Calculated properties

Zr5TaSi4 in P4/m, +2.4% biaxial strain in the (001) plane by BEEF-vdW → average DOS within approximately ±0.2 eV of the Fermi level 0.656 states/eV per atom
tetragonal GdZrSb in I4/mmm by PBEsol+SOC → average DOS within approximately ±0.2 eV of the Fermi level 1.156 states/eV per atom, largest atomic spin magnetic moment 6.872 μ_B, magnitude of the largest atomic orbital magnetic moment 0.066 μ_B